Al₂Ga₃N₂P₃ in Cm by HISS => CBM effective mass 0.34 m_e
SnIn₃Ag₁₀Sb₂ in Pm, neutral Sb vacancy (V_Sb) (next to 5 Ag, 2 In and 2 Sn), 32-atom cell by GGA-PBEsol => D(E) averaged from about 0.4 eV below to about 0.4 eV above EF 0.335 states/eV per atom
Nb2MnFe2Al in Cmcm by GGA-PBEsol => volume 13.3 Å^3/atom
InY₃S in Cmcm, Se-on-S substitution (Se_S), 1 in 6 by r2SCAN+SOC (remark: doubtful: it includes the strain energy of another functional's geometry) => substitution energy 0.79 eV
Ca2MgAu3Al4 in C222 by HSE => D(E) averaged from about 0.4 eV below to about 0.4 eV above EF 0.422 states/eV per atom
ordered Hf₀.₅Ti₀.₅Ag in P4mm by GGA-PBEsol => single-crystal elastic constant C13 112.6 GPa, single-crystal elastic constant C33 169.5 GPa, single-crystal elastic constant C44 87.68 GPa, Poisson's ratio (Voigt–Reuss–Hill average) 0.310, vL (polycrystal) 4.482 km/s, aggregate shear-wave velocity VS 2.353 km/s
silver aluminum disulfide (AgAlS₂) in P3m1, Cr-on-Ag substitution (Cr_Ag), 1 in 9 by GGA-PBEsol => total spin magnetic moment of the cell 5 μB, largest local spin magnetic moment μ_spin 3.756 μB
Al₂Cs₂P₂S (010) in C2/m, 7.9 Å film by TASK => ionisation energy 3.83 eV
ordered Ge₀.₄Si₀.₆ in I4̄m2 by r²SCAN => length of lattice vector a 3.910 Å, lattice parameter c 27.62 Å
cupric selenate (CuSeO₄) in P1̄, N-on-O substitution (N_O) (site 2 of 4), 1 in 24 by r²SCAN => length of lattice vector a 4.803 Å, unit cell dimension b 5.017 Å, lattice parameter c 7.438 Å, average nearest-neighbor distance at the doped site 1.728 Å, change in cell volume per atom 0.399 %
Ag₂NaK₃As₂ in Pm, Ca-on-K substitution (Ca_K) (next to 4 Ag, 4 As, 4 K and 3 Na), 1 in 12 by r²SCAN => length of lattice vector a 6.218 Å, unit cell dimension b 5.871 Å, lattice parameter c 6.261 Å, average bond length at the dopant site (15 nearest neighbors) 3.603 Å, change in cell volume per atom -1.451 %
wolframite-type scandium orthotantalate, Pt-on-Sc substitution (Pt_Sc), 1 in 4 by r2SCAN+rVV10 => total spin magnetic moment of the cell 1 μB, largest local spin magnetic moment μ_spin 0.562 μB
AlFe₄Si₃ in P4/mmm, neutral Al vacancy (V_Al), 32-atom cell by HSEsol => D(E) averaged from about 0.4 eV below to about 0.4 eV above EF 0.254 states/eV per atom
Ta2WSe4Te2 in P3m1, P substituting for Te (site 1 of 2), 1 in 8 by MS-PBEl (remark: doubtful: the cells may differ in a second way, such as a distortion that only some of them made, so their differences needn't come from the stated change) => D(E) averaged from about 0.4 eV below to about 0.4 eV above EF 0.532 states/eV per atom
CoAuNa₂O₄ (010) in Amm2, 7.2 Å film by HSE (remark: not the ground state) => net magnetic moment μ 0.25 μ_B/atom
SnSrRb₂Te₄ in I4̄2m by BLYP (remark: doubtful: it includes the strain energy of another functional's geometry) => formation energy -0.97 eV/atom
Al₂BAs₃ (010) in Imm2, 11.4 Å film by HSE12 => ionisation energy 5.20 eV
α′-Ag3In in Pm-3m by DFT-LDA (remark: doubtful) => D(E) averaged from about 0.4 eV below to about 0.4 eV above EF 0.328 states/eV per atom
YNi3Zn2 in Cmmm, Ti substituting for Y, 1 in 6 by r²SCAN => D(E) averaged from about 0.4 eV below to about 0.4 eV above EF 0.636 states/eV per atom
GaCo₃C in Pm3̄m, Si-on-Ga substitution (Si_Ga), 1 in 7 by HSE => substitution energy -0.05 eV
TiW in I4/mmm, Hf substituting for Ti (14-fold site), 1 in 16 by MVS => D(E) averaged from about 0.4 eV below to about 0.4 eV above EF 1.226 states/eV per atom
Al₃P₂As in P4̄m2, neutral As on the Al site (As_Al) (site 2 of 4), 48-atom cell, from the pure elements by DFT-LDA (remark: doubtful: it includes the strain energy of another functional's geometry) => formation energy 2.56 eV
24R-carborundum, Zn-on-Si substitution (Zn_Si) (site 1 of 8), 4.17% Zn by Hartree-Fock => total spin magnetic moment of the cell 2 μB, largest local spin magnetic moment μ_spin 0.427 μB
PdNbTa in P4/nmm, neutral Nb on the Ta site (Nb_Ta), 24-atom cell, from the pure elements by GGA-PBEsol => formation energy 0.11 eV
ordered Ta₀.₇₅Nb₀.₂₅Pt₂ in Immm by r²SCAN => formation energy -0.80 eV/atom
Al₉PtMoW in P312, neutral W on the Al site (W_Al) (site 2 of 4), 36-atom cell, from the pure elements by GGA-PBEsol => formation energy 1.03 eV
InZr₂ (100) in C2/m, 11.5 Å film by v2-sregTM => D(E) averaged from about 0.2 eV below to about 0.2 eV above EF 0.930 states/eV per atom
NiFeSe₄ in P2₁/c by MACE-MPA-0 (machine-learned potential) => volume 16.7 Å^3/atom
FeNbScGe₂ in C2/m by GGA-PBEsol (remark: doubtful: the average over energy may be far from the value at the Fermi level itself, and can even change the other way) => D(E) averaged from about 0.4 eV below to about 0.4 eV above EF 0.726 states/eV per atom
Co₃RbO₆, (010) thin film, about 13 Å thick (on the ordered crystal's own axes) by HSE12 => calculated bandgap energy 0.00 eV
Sn₃PtRu₂Mg₃ (101̄0) in P6̄2m, 19.4 Å film by r²SCAN => calculated bandgap energy 0.00 eV
digallium trisulfide (Ga₂S₃), Co-on-Ga substitution (Co_Ga) (6-fold site) in a sheet, 1 in 16 by r²SCAN (remark: doubtful) => EA 4.96 eV